Computed values

- amorphous InGaZnO4 with a low mass density of 4.75 g cm⁻³, O atom (neighbours Ga at 1.96 Å (which has 4 O), In at 2.19 Å (5 O), In at 2.21 Å (5 O), In at 2.25 Å (5 O); 2.71 Å from the defect) at an O vacancy (charge +2; the missing O was bonded to 2 In, 1 Ga and 1 Zn; nearest metals Ga at 2.1 Å, In at 2.2 Å, In at 2.7 Å, Zn at 2.9 Å and Ga at 3.1 Å), 1 eV broadening, energies calibrated against the measured ZnO peak: r2SCAN with half a core hole (remark: not checked against measurements; a learned potential made the glass; includes a lasting rearrangement of the glass) σ_peak (O K-edge absorption, 1st of 4 peaks) 1.44 Mb, σ_peak (O K-edge, 2nd of 4 peaks) 1.00 Mb, O K-edge XANES peak cross-section (peak 3 of 4) 0.61 Mb, σ_abs at the 4th of 4 O K-edge maxima 0.61 Mb